{"compound": "SrMn3O6", "space_group": "Cc", "method": "r2SCAN+U", "saturation magnetization [T]": 1.05}
{"compound": "Fr3CrF6", "space_group": "Fm-3m", "method": "r2SCAN+U", "saturation magnetization [T]": 0.16}
{"compound": "La6NiTe2", "space_group": "P-62m", "method": "r2SCAN+rVV10", "saturation magnetization [T]": 0.029, "spin polarisation at the Fermi level [%]": -3}
{"compound": "CaCe3V4O16", "space_group": "P-4m2", "method": "r2SCAN+U", "saturation magnetization [T]": 0.068, "spin polarisation at the Fermi level [%]": 100}
{"compound": "Ba8In2Al", "space_group": "Immm", "method": "DFT (r2SCAN)", "saturation magnetization [T]": 0.028, "spin polarisation at the Fermi level [%]": 22}
{"compound": "IrPd5", "space_group": "P-6m2", "method": "DFT (r2SCAN)", "saturation magnetization [T]": 0.31, "spin polarisation at the Fermi level [%]": -49}
{"compound": "NaBaPdF6", "space_group": "C2", "method": "DFT (r2SCAN)", "saturation magnetization [T]": 0.076}
{"compound": "La3N2Se", "space_group": "Cmcm", "method": "DFT (r2SCAN)", "saturation magnetization [T]": 0.076, "spin polarisation at the Fermi level [%]": 49}
{"compound": "K4Cu3F10", "space_group": "I4/mmm", "method": "DFT (r2SCAN)", "saturation magnetization [T]": 0.15, "spin polarisation at the Fermi level [%]": -100}
{"compound": "LiCrV(PO4)2F2", "space_group": "P1", "method": "r2SCAN+U", "saturation magnetization [T]": 0.28}
{"compound": "TiAu3Zn", "space_group": "C2/m", "method": "DFT (r2SCAN)", "saturation magnetization [T]": 0.19, "spin polarisation at the Fermi level [%]": 7}
{"compound": "Sr2Rh3Ir", "space_group": "R-3m", "method": "DFT (r2SCAN)", "saturation magnetization [T]": 0.088, "spin polarisation at the Fermi level [%]": -19}
{"compound": "CuC32N8Cl16", "space_group": "C2/m", "method": "r2SCAN+rVV10", "saturation magnetization [T]": 0.014}
{"compound": "Sc2Ni9Al", "space_group": "P4/mmm", "method": "DFT (r2SCAN)", "saturation magnetization [T]": 0.17, "spin polarisation at the Fermi level [%]": -75}
{"compound": "Gd6NiTe2", "space_group": "P-62m", "method": "r2SCAN+rVV10", "saturation magnetization [T]": 2.27, "spin polarisation at the Fermi level [%]": -5}
{"compound": "CaMg2NpO6", "space_group": "R3", "method": "r2SCAN+U", "saturation magnetization [T]": 0.094}